Simulation summary

We ran r²SCAN on the (210) orthorhombic HfZr$_{2}$O surface (space group Pnna, orthorhombic) (remark: on (210), next to Hf and Zr, at a higher saddle than the lowest, with the bond at 1.78 Å) and found that its N$_{2}$ dissociation TS energy (r2SCAN) is -3.441 eV.
We ran r²SCAN on the (010) η2-CuAl surface (remark: on (010), nearest to Al, at a higher saddle than the lowest, with the bond at 1.17 Å) and found that its N$_{2}$ dissociation TS energy (r2SCAN) is 1.061 eV.
When the (010) surface of MnFeB3 (space group Cmcm) is calculated with r²SCAN (remark: on (010), next to B and Fe, at a higher saddle than the lowest, with the bond at 1.74 Å), the N$_{2}$ dissociation TS energy (r2SCAN) is 2.364 eV.
We ran r²SCAN on the (104) tetragonal Sr$_{4}$AuZn$_{3}$ surface (space group P4/mmm, tetragonal) (remark: on (104), next to Sr and Zn, at a higher saddle than the lowest, with the bond at 1.16 Å) and found that its N$_{2}$ dissociation TS energy (r2SCAN) is 0.112 eV.
When the (001) tetragonal Y$_{6}$In$_{3}$O$_{2}$ surface (space group I4/mmm, tetragonal) is calculated with r²SCAN (remark: on (001), next to In and Y, at a higher saddle than the lowest, with the bond at 1.29 Å), the N$_{2}$ dissociation TS energy (r2SCAN) is 0.347 eV.
We ran r²SCAN on the (110) tetragonal Nb$_{4}$CoSi surface (space group P4/mcc, tetragonal) (remark: on the second side of (110), next to Nb, at a higher saddle than the lowest, with the bond at 1.22 Å) and found that its N$_{2}$ dissociation TS energy (r2SCAN) is -1.615 eV.